{"compound": "CoAuCu", "space_group": "P3m1", "method": "DFT-HSE06", "magnetic moment [μ_B/atom]": 0.67}
{"compound": "nickel gallium oxide", "space_group": "P-3m1", "method": "TASK", "magnetic moment [μ_B/atom]": 0.29}
{"compound": "MnIr3", "space_group": "Pm-3m", "method": "DFT-HSE06", "magnetic moment [μ_B/atom]": 0.75}
{"compound": "Sr2CoZnO2Se2", "space_group": "P3m1", "system": "-0.5% uniaxial strain along [11-20]", "method": "LDA+U", "remark": "not the ground state", "magnetic moment [μ_B/atom]": 0.38}